DFT results

sodium monophosphide (space group P212121, No. 19), (001) face, 5.0 Å film
functional: HSE06 hybrid DFT
surface energy: 0.30 J/m²

Hg4MgSeTe4 (space group Imm2, No. 44), (100) face, 9.1 Å film
functional: AM05
surface energy: 0.20 J/m²

BaMgBiF (barium magnesium bismuth fluoride) (space group P4/nmm, No. 129), (100) face, 9.3 Å film
functional: PBEsol+D3
remark: doubtful: it includes the strain energy of another functional's geometry
surface energy: 0.82 J/m²

germanium ditelluride (space group I-42d, No. 122), (110) face, 12.4 Å film
functional: PET-OMAD-S (machine-learned potential)
surface energy: 0.33 J/m²

tungsten dinitride (space group P6422, No. 181), (10-11) face, 11.9 Å film
functional: HISS
remark: doubtful: it includes the strain energy of another functional's geometry
surface energy: 1.81 J/m²

MgYPd (space group Pnma), (001) surface, 8.6 Å film
functional: DFT (PBEsol)
surface energy: 1.25 J/m²

BiY2SbO8 (space group Cmmm, No. 65), (010) face, 7.2 Å film
functional: DFT (PBEsol)
surface energy: 0.56 J/m²

Sc-Hf-Au compound ScHfAu4 (space group P4/mmm, No. 123), (110) face, 5.0 Å film
functional: r2SCAN+D3(BJ)
surface energy: 1.54 J/m²

Ni-Cu compound Ni3Cu4 (space group C2/m, No. 12), (001) face, 10.4 Å film
functional: DFT (PBEsol)
surface energy: 2.23 J/m²

Cs4RbCuSb2 (cesium rubidium copper antimonide) (space group R-3m, No. 166), (11-20) face, 12.7 Å film
functional: r2SCAN meta-GGA
surface energy: 0.21 J/m²

TbNi2P2 (terbium nickel phosphide) (space group I4/mmm, No. 139), (100) face, 3.8 Å film
functional: HSE06 hybrid DFT
remark: doubtful: it includes the strain energy of another functional's geometry
surface energy: 1.59 J/m²

Sc6TaO12 (space group R-3), (11-20) surface, 9.2 Å film
functional: SevenNet-l3i5 (machine-learned potential)
remark: doubtful: the cells may differ in a second way, such as a distortion that only some of them made, so their differences needn't come from the stated change
surface energy: 0.98 J/m²

Nb-W compound Nb4W5 (space group I4/mmm, No. 139), (100) face, 14.4 Å film
functional: DFT-LDA
remark: doubtful: it includes the strain energy of another functional's geometry
surface energy: 4.17 J/m²

Pd-Ag-Zn compound PdAg4Zn5 (space group P4/mmm, No. 123), (101) face, 6.0 Å film
functional: DFT-LDA
remark: doubtful: it includes the strain energy of another functional's geometry
surface energy: 1.77 J/m²

TlNa2PS4 (space group I-42m, No. 121), (100) face, 10.6 Å film
functional: r2SCAN meta-GGA
surface energy: 0.31 J/m²

Ta6Cr5Mn (space group Immm), (001) surface, 13.0 Å film
functional: HISS
remark: doubtful: it includes the strain energy of another functional's geometry
surface energy: 3.30 J/m²

Au-Ag compound Au7Ag6 (space group R-3m, No. 166), (10-11) face, 9.3 Å film
functional: PET-OMat-S (machine-learned potential)
surface energy: 0.65 J/m²

Cu8In (space group I4/mmm), (100) surface, 15.5 Å film
functional: DFT-LDA
remark: doubtful: it includes the strain energy of another functional's geometry
surface energy: 2.17 J/m²

Co3Si (space group I4/mcm), (101) surface, 8.0 Å film
functional: HSEsol
remark: doubtful: it includes the strain energy of another functional's geometry
surface energy: 1.51 J/m²

Ti-Ir compound TiIr8 (space group I4/mmm, No. 139), (110) face, 5.7 Å film
functional: DFT-LDA
remark: doubtful: it includes the strain energy of another functional's geometry
surface energy: 3.74 J/m²

Ti-Ir compound Ti3Ir (space group Immm, No. 71), (010) face, 4.4 Å film
functional: HSE03
remark: doubtful: it includes the strain energy of another functional's geometry
surface energy: 2.15 J/m²

Ba-Sr-Mg compound Ba2SrMg (space group P4mm, No. 99), (110) face, 15.0 Å film
functional: r2SCAN meta-GGA
surface energy: 0.37 J/m²

Ir-Rh compound Ir3Rh2 (space group I4/mmm, No. 139), (110) face, 5.7 Å film
functional: vdW-DF
remark: doubtful: it includes the strain energy of another functional's geometry
surface energy: 2.58 J/m²

Co-Pt-Cu compound CoPt2Cu4 (space group Immm, No. 71), (100) face, 4.0 Å film
functional: DFT (PBEsol)
surface energy: 2.12 J/m²

Rh-Sn compound RhSn4 (space group Ccce, No. 68), (110) face, 11.1 Å film
functional: r2SCAN+SOC
remark: doubtful: it includes the strain energy of another functional's geometry
surface energy: 0.71 J/m²

Ag-Zn-Al compound Ag3Zn4Al4 (space group P-1, No. 2), (100) face, 14.1 Å film
functional: vdW-DF-cx
remark: doubtful: it includes the strain energy of another functional's geometry
surface energy: 1.41 J/m²

vacancy-ordered double perovskite rubidium hexabromopalladate(IV), (110) face, 10.9 Å film
functional: r2SCAN+D3(BJ)-ATM
surface energy: 0.20 J/m²

Ti-W-Ru compound Ti4WRu3 (space group P4/mmm, No. 123), (110) face, 10.8 Å film
functional: HSE06 hybrid DFT
remark: doubtful: it includes the strain energy of another functional's geometry
surface energy: 3.06 J/m²

Ag-Zn-Ga compound Ag4Zn2Ga5 (space group C2/m, No. 12), (100) face, 9.5 Å film
functional: HSE06 hybrid DFT
remark: doubtful: it includes the strain energy of another functional's geometry
surface energy: 0.55 J/m²

ThCrS3 (thorium chromium sulfide) (space group Pnma, No. 62), (001) face, 11.7 Å film
functional: TM
remark: not the ground state; doubtful: it includes the strain energy of another functional's geometry
surface energy: 0.85 J/m²

VCoSi (vanadium cobalt silicide) (space group P63mc, No. 186), (11-20) face, 7.7 Å film
functional: r2SCAN meta-GGA
surface energy: 2.77 J/m²

TaNb2Mo2Si10 (tantalum niobium molybdenum silicide) (space group Fmmm, No. 69), (001) face, 11.4 Å film
functional: optB88-vdW
remark: doubtful: it includes the strain energy of another functional's geometry
surface energy: 2.05 J/m²